| Crystal | Symmetry | Case | Theory | Remark | Result |
|---|---|---|---|---|---|
| In₀.₅Ga₀.₅As(110) + 2.7 Cl/nm² (adsorbed on the bare surface) | - | removal of one surface atom as AsCl3(g), lateral cell area of 1.46 nm² | r²SCAN+rVV10 | not checked against measurements; a rebuilt layer, which a real surface needn't reach; an upper bound; the alloy is an ordered stand-in | minimum removal energy over the sites sampled, any ligands coming from the surface 4.36 eV |
| ZnO:P (P6_3mc, N_P = 5.9×10²⁰ cm⁻³, substitutional on 1.39% of the Zn sublattice) | - | ordered doping, neutral 3m-symmetry centers, lattice parameters constrained to undoped r2SCAN values, excluding spin-orbit coupling | LAK on r²SCAN geometries | the same calculation in HSE06 missed its lab check | electron optical effective mass 0.524 m₀; unscreened plasma energy ħω_p 2.15 eV |
| indium gallium oxide (amorphous, 2 In per 1 Ga) | - | In atom (with a share of the trapped electrons; neighbours O at 2.16, 2.19, 2.20 and 2.30 Å; nearest metal In at 2.77 Å; 4.82 Å from the defect) at interstitial H (charge -1; as a hydroxyl; nearest metals In at 2.4 Å, In at 2.5 Å, In at 2.5 Å, In at 2.6 Å and Ga at 3.0 Å) | LAK ΔSCF on r²SCAN geometries | not checked against measurements; a learned potential made the glass; metals trap two of the electrons, and in HSE06 such forms are almost never as stable as charge +1; includes a lasting rearrangement of the glass; without the cell's charged background, about 0.2 eV higher per unit of positive charge | In 3d XPS binding energy shift vs. the mean over In atoms in the defect-free film -0.18 eV |
| theta-Al₂O₃ | - | Mg–Hf complex (Mg_Al–Hf_Al), charge +1, spin 1/2, on the Al site with 6 O at a mean 1.93 Å and the Al site with 6 O at a mean 1.93 Å, about C1 symmetry, nucleus: O with 3 Al at 1.77 to 1.87 Å, 2.6 Å from the atom with the most spin | HSE06 | HSE06, which gave the structure, may spread the hole too far | ¹⁷O Fermi contact term -12.7 MHz; anisotropic part b of the ¹⁷O hyperfine interaction (A∥ = a_iso + 2b) -12.3 MHz; ¹⁷O quadrupole coupling constant 3.77 MHz; asymmetry of the EFG tensor 0.40; ∫(ρ↑ − ρ↓) dV over the atom's Voronoi cell 0.069 electrons; s-orbital spin population in the atom's PAW sphere 0.002 electrons |
| CO₂ on the Al/Cu-terminated η2-CuAl(001) surface, with a the longest and b the shortest cell axis | - | - | r²SCAN+rVV10//rev-vdW-DF2 | the same calculation in rev-vdW-DF2 missed its lab check on binding energies | Gibbs adsorption energy within the harmonic approximation at 200 °C and 10 Pa -0.44 eV; Gibbs adsorption energy within the harmonic approximation at 300 °C and 10 Pa -0.19 eV; Gibbs adsorption energy within the harmonic approximation at 400 °C and 10 Pa 0.06 eV |
| InAl₃As₄ | No. 215 | H in an interstitial position, ordered phase of the alloy, optimal growth conditions for incorporation, H chemical potential -0.71 eV relative to its elemental reference | r²SCAN with HSE06 band edges | a lower state may be missing; not checked against measurements | formation energy at the VBM for charge state +1 1.12 eV; formation energy at the VBM for charge state -1 3.08 eV; defect formation energy with EF halfway between the VBM and CBM 2.00 eV |
| TaN | Fm-3m | free-standing 0.64 nm thick (111) film, 5 atomic layers, both faces Ta-terminated, 300 K, current along [1-21] | PBEsol + non-self-consistent spin-orbit coupling on rescaled r²SCAN geometries | not checked against measurements | ballistic conductance per unit width for a Fermi level shift of -0.2 eV 4.74 G₀/nm; ballistic conductance per unit width for a Fermi level shift of -0.1 eV 4.29 G₀/nm; ballistic conductance per unit width for a Fermi level shift of +0.1 eV 6.38 G₀/nm; ballistic conductance per unit width for a Fermi level shift of +0.2 eV 7.22 G₀/nm |
| gaseous SnMe(OH)3 | - | name: trihydroxo(methyl)tin | binary-encounter-Bethe (BEB) theory on G0W0 levels//ωB97X-D3(BJ) | this method missed its lab check | total electron ionization (EI) cross-section maximum 12.6 Å² |